Calculated properties

[HSE06] polar orthorhombic (Pca21) Hf0.75Zr0.25O2 with uncompensated vacancies on 1.56% of the O sites, stress-free, one quasi-random Hf24Zr8O63 cell, single domain, axis 1 the long one and 3 along the polarization as counted from fluorite (remark: not checked against measurements): piezoelectric modulus d33 = -2.2 pm/V, piezoelectric modulus d31 = -3.5 pm/V, piezoelectric modulus d32 = -1.7 pm/V, piezoelectric modulus d15 = -3.2 pm/V, piezoelectric modulus d24 = 5.8 pm/V, substrate-clamped piezoelectric response d33,f along c = -3.66 pm/V
[rev-vdW-DF2] Ir_5/α-Al2O3(0001) (clean surface), no reaction with the surface (remark: the same calculation in r2SCAN+rVV10 missed its lab check; the flat form isn't level): energy of the heaped or upright form less the flat-lying form = -0.13 eV